Calculated properties

Compound & System & Method & Remark & Static dielectric constant perpendicular to c at fixed strain & Static dielectric constant along c at fixed strain \\
\hline
wurtzite-structure AlN containing 16.7 at.% calcium and 16.7 at.% hafnium relative to total cations & (0001) film at +1% biaxial strain, one quasi-random Al32Ca8Hf8N48 cell & LDA & not checked against measurements & 10.20 & 13.31 \\
wurtzite-structure AlN containing 16.7 at.% zinc and 16.7 at.% silicon relative to total cations & (0001) film at +3% biaxial strain, one quasi-random Al32Zn8Si8N48 cell & PBEsol & not checked against measurements & 9.96 & 11.01 \\
wurtzite-structure GaN with 8.33% of its cation sites occupied by B & (0001) film at +2% biaxial strain, one quasi-random Ga44B4N48 cell & PBEsol & not checked against measurements & 11.01 & 11.63 \\
wurtzite GaN with Gd on 16.7% of the cation sites & (0001) film at -2% biaxial strain, one quasi-random Ga40Gd8N48 cell & PBEsol & not checked against measurements & 11.08 & 12.74 \\
wurtzite-structure GaN containing 16.7 at.% magnesium and 16.7 at.% zirconium relative to total cations & (0001) film at +2% biaxial strain, one quasi-random Ga32Mg8Zr8N48 cell & r2SCAN & not checked against measurements & 11.31 & 14.87 \\
wurtzite-structure GaN containing 25 at.% magnesium and 25 at.% hafnium relative to total cations & stress-free, one quasi-random Ga24Mg12Hf12N48 cell & r2SCAN+rVV10 & not checked against measurements & 10.22 & 13.76 \\
Zn,O-codoped wurtzite AlN with 8.33% of the cation sites occupied by Zn and 8.33% of the anion sites by O & stress-free, one quasi-random Al44Zn4N44O4 cell & PBEsol & - & 8.44 & 9.94 \\
wurtzite-structure AlN with 4.17% of its cation sites occupied by Fe & stress-free, one quasi-random Al46Fe2N48 cell & PBEsol & - & 8.61 & 10.23 \\
wurtzite-structure AlN containing 8.33 at.% calcium and 8.33 at.% hafnium relative to total cations & (0001) film at +1% biaxial strain, one quasi-random Al40Ca4Hf4N48 cell & r2SCAN & not checked against measurements & 8.91 & 11.28 \\
wurtzite-structure GaN with 41.7% of its cation sites occupied by Y & stress-free, one quasi-random Ga28Y20N48 cell & LDA & not checked against measurements & 12.36 & 15.60 \\
wurtzite-structure GaN with 16.7% of its cation sites occupied by Sc & (0001) film at +2% biaxial strain, one quasi-random Ga40Sc8N48 cell & r2SCAN+rVV10 & not checked against measurements & 10.67 & 12.49 \\
wurtzite-type AlN containing Si at 6.25% of cation sites and charge-balancing cation vacancies at 2.08% of cation sites & stress-free, one quasi-random Al44Si3N48 cell & HSE06 & - & 7.89 & 9.31 \\
wurtzite Al0.75Sc0.25N with Y on 8.33% of the cation sites & (0001) film at 0% biaxial strain, one quasi-random Al32Sc12Y4N48 cell & r2SCAN & not checked against measurements & 9.75 & 13.32 \\
wurtzite GaN with Zn on 6.25% of the cation sites and compensating vacancies on 2.08% of the N sites & stress-free, one quasi-random Ga45Zn3N47 cell & HSE06 & not checked against measurements & 9.34 & 10.18 \\
wurtzite-structure GaN containing 25 at.% magnesium and 25 at.% zirconium relative to total cations & stress-free, one quasi-random Ga24Mg12Zr12N48 cell & r2SCAN+rVV10 & not checked against measurements & 11.01 & 15.73 \\
wurtzite-structure ZnO with 41.7% of its cation sites occupied by Cd & stress-free, one quasi-random Zn28Cd20O48 cell & r2SCAN+rVV10 & not checked against measurements; the gap is narrow, which makes responses unsure & 10.47 & 11.21 \\
wurtzite GaN with As on 2.08% of the anion sites & stress-free, Ga48N47As cell & LDA & not checked against measurements & 9.97 & 11.03 \\
wurtzite GaN with Sc on 50% of the cation sites & (0001) film at +1% biaxial strain, one quasi-random Ga24Sc24N48 cell & r2SCAN & not checked against measurements & 11.38 & 16.75 \\
wurtzite-structure AlN containing 4.17 at.% strontium and 4.17 at.% tin relative to total cations & stress-free, one quasi-random Al44Sr2Sn2N48 cell & HSE06 & - & 8.22 & 10.41 \\
B4-type AlN with 41.7% of its cation sites occupied by Sc, columnar dopant ordering along the c axis & stress-free, Al28Sc20N48 cell & HSE06 & - & 9.66 & 14.24 \\
wurtzite GaN with Sr on 25% of the cation sites and Zr on 25% of the cation sites & stress-free, one quasi-random Ga24Sr12Zr12N48 cell & LDA & not checked against measurements & 15.43 & 18.68 \\
wurtzite-structure GaN with 8.33% of its cation sites occupied by In & stress-free, one quasi-random Ga44In4N48 cell & PBEsol & not checked against measurements & 10.44 & 11.57 \\
hexagonal wurtzite Al0.75Sc0.25N with 4.17% anion-site P doping & stress-free, one quasi-random Al36Sc12P2N46 cell & r2SCAN+rVV10 & - & 9.59 & 12.45 \\
wurtzite-structure AlN containing 8.33 at.% calcium and 8.33 at.% silicon relative to total cations & (0001) film at 0% biaxial strain, one quasi-random Al40Ca4Si4N48 cell & LDA & not checked against measurements & 8.71 & 10.41 \\